PBE+D3(BJ) gives beryllium dibromide in Ibam, orthorhombic (+1.5% uniaxial strain parallel to [001]) a lowest optical phonon at the zone centre (negative if imaginary) of 50.70 cm⁻¹, a mean electronic relative permittivity of 3.106 and a long-wavelength refractive index (mean over directions) of 1.762.